{"formula": "Cl6 Ta1 Tl2", "sg": "P-3m1, #164", "xc": "r2SCAN", "volume [Å³ per atom]": 27}
{"formula": "Ba1 Br1 Cl1 H1", "sg": "Pm, #6", "xc": "PBEsol", "transverse speed of sound in a polycrystal [km/s]": 1.568, "elastic Debye temperature [K]": 177.7}